DFT results

## PbFCl-type SrFBr, shear strain of +5.4% between the [001] and [110] directions
PBE+D3+SOC results
orientationally averaged effective hole mass (harmonic average): 1.165 mₑ

## B3AlN2P2 (space group P3m1)
r²SCAN results
orientationally averaged effective hole mass (harmonic average): 0.360 mₑ

## GaAl₂AsSb₂ (space group Pm, #6), shear strain of +2.25% between the [010] and [100] directions
PW91 results
orientationally averaged effective hole mass (harmonic average): 0.265 mₑ
energy relative to the unstrained structure: 1.770 meV atom⁻¹
shearing stress: 0.897 GPa

## MgZn7O8 (space group R3m), -0.5% biaxial strain in the (10-10) plane
LDA results
orientationally averaged effective hole mass (harmonic average): 0.460 mₑ

## GeSi₉ (space group R3m, #160), +1% [1-100] uniaxial strain
GFN1-xTB (tight binding) results
orientationally averaged effective hole mass (harmonic average): 0.295 mₑ

## SnGe2O6 (space group C2), on the lattice of SnSi2O6
vdW-DF-cx results
orientationally averaged effective hole mass (harmonic average): 4.463 mₑ

## Pb₂ZrHfO₆ (space group P4/mmm, #123), same cell size and shape as Pb₂ZrTiO₆
GGA-PBE results
orientationally averaged effective hole mass (harmonic average): 0.405 mₑ

## Na₂SrSnO₄ (space group P-6m2, #187)
GGA-PBEsol results
orientationally averaged effective hole mass (harmonic average): 2.846 mₑ

## tin carbide (space group P6₃mc, #186), -3% [1-100] uniaxial strain
GGA-PBEsol results
orientationally averaged effective hole mass (harmonic average): 0.215 mₑ
energy relative to the unstrained structure: 10.85 meV atom⁻¹
stress along the uniaxial loading direction (positive for tension): -7.061 GPa

## InAlN₂ (space group Cm, #8), +2.4% [010] uniaxial strain
PBE+D3 results
orientationally averaged effective hole mass (harmonic average): 0.450 mₑ

## Sn₅MgO₆ (space group P4mm, #99), +2.25% biaxial strain in (001), no Poisson relaxation
rev-vdW-DF2 results
orientationally averaged effective hole mass (harmonic average): 1.511 mₑ
energy relative to the unstrained structure: 8.926 meV atom⁻¹
mean in-plane stress (negative in compression): 3.519 GPa

## MgZnO2 (space group P3m1), +2% uniaxial strain along [0001]
GGA-PBE results
orientationally averaged effective hole mass (harmonic average): 0.942 mₑ

## K₄HgP₂ (space group R-3m, #166)
LDA results
orientationally averaged effective hole mass (harmonic average): 2.150 mₑ

## Mg₂InGaO₅ (space group P6₃/mmc, #194)
GGA-PBE results
remark: doubtful
orientationally averaged effective hole mass (harmonic average): 2.371 mₑ

## SnZn₄S₅ (space group R3m, #160)
GGA-PBE results
orientationally averaged effective hole mass (harmonic average): 1.011 mₑ

## γ-triphosphorus pentanitride
PBEsol+D3(BJ) results
remark: doubtful
orientationally averaged effective hole mass (harmonic average): 1.053 mₑ

## Pb₃ZrSn₂O₉ (space group Cmm2, #35)
GGA-PBE results
orientationally averaged effective hole mass (harmonic average): 0.821 mₑ

## Ge₃Si₃N₈ (space group C2, #5), uniaxial strain ∥ [001]: -3%, transverse dimensions constant
GGA-PBEsol results
remark: doubtful
orientationally averaged effective hole mass (harmonic average): 1.293 mₑ

## Al₅P₃As₂ (space group R3m, #160)
GGA-PBEsol results
orientationally averaged effective hole mass (harmonic average): 0.300 mₑ

## CsGeBrI2 (space group Pmm2)
GGA-PBEsol results
orientationally averaged effective hole mass (harmonic average): 0.069 mₑ

## Ba₂LaNbO₆ (space group C2/m, #12)
PW91 results
remark: doubtful
orientationally averaged effective hole mass (harmonic average): 1.596 mₑ

## Ga₃SbN₄ (space group Cm, #8)
WC results
remark: doubtful: the gap is so narrow that the bands may be inverted
orientationally averaged effective hole mass (harmonic average): 0.867 mₑ

## Ga5AlN6 (space group Cm)
GGA-PBEsol results
orientationally averaged effective hole mass (harmonic average): 0.469 mₑ

## h-boron nitride (space group P6₃/mmc, #194), +2% [11-20] uniaxial strain
LDA results
remark: doubtful
orientationally averaged effective hole mass (harmonic average): 1.003 mₑ

## SrAgSBr (space group P4/nmm)
GGA-PBEsol results
remark: doubtful
orientationally averaged effective hole mass (harmonic average): 1.190 mₑ

## MoW₃S₈ (space group Imm2, #44), -0.8% (001) biaxial strain
GFN1-xTB (tight binding) results
orientationally averaged effective hole mass (harmonic average): 0.722 mₑ
energy relative to the unstrained structure: 1.010 meV atom⁻¹
mean in-plane stress (negative in compression): -1.213 GPa

## InScN₂ (space group P3m1, #156)
r²SCAN results
orientationally averaged effective hole mass (harmonic average): 0.580 mₑ

## WO2Cl2 (space group Pmc21), -3% uniaxial strain along [100], other dimensions held
r²SCAN+rVV10 results
remark: doubtful
orientationally averaged effective hole mass (harmonic average): 1.573 mₑ

## Cu3TaAs2I2 (space group Cmm2)
PW91 results
orientationally averaged effective hole mass (harmonic average): 0.501 mₑ

## K4CuAgP2 (space group C2/m), +1% biaxial strain in the (100) plane
GGA-PBE results
orientationally averaged effective hole mass (harmonic average): 1.927 mₑ

## tetragonal hafnia, +3% (001) biaxial strain
r²SCAN results
remark: doubtful
orientationally averaged effective hole mass (harmonic average): 1.431 mₑ

## novgorodovaite (CaCH₂O₃Cl), +2% (001) biaxial strain
LDA results
orientationally averaged effective hole mass (harmonic average): 3.073 mₑ